DFT results

At the rev-vdW-DF2 level, an ordered monolayer of C6H6O (R-OH → RO* + H*, R = phenyl, H* on a surface anion) on uncoated wurtzite-phase ZnO (10-10) (3.98 molecules per nm², 2 per cell) (remark: this kind of calculation missed its lab check; such changes were mostly too negative) shows a coating-induced vacuum level shift without band bending of -0.12 eV.
At the r2SCAN level, an iridium atom occupying a tungsten lattice site in cubic tungsten mononitride (WN) (space group Pm-3m) (remark: not checked against measurements) shows a solution energy of Ir relative to bulk Ir and bulk W of 2.11 eV.